First-principles data

1. LaMgAg (I4/mmm): DFT-PBEsol (remark: without LO-TO splitting) highest Γ-point phonon frequency 264 cm-1